[r2SCAN meta-GGA] intermetallic MgHfZn, film, in (100) orientation,, ~8 Å thick: average DOS within approximately ±0.2 eV of the Fermi level = 0.644 states/eV per atom